Computed values

When a silver-on-zinc substitution in GaRu$_{2}$Sc$_{4}$Zn [No. 166] (1 in 4) is calculated with r2SCAN, the density of states within about 0.4 eV of the Fermi level is 0.516 states/eV per atom.

When the (100) surface of Cd2Zn3S2Se3 [Imm2] (4.0 Å film) is calculated with PBEsol, the electron affinity is 3.57 eV.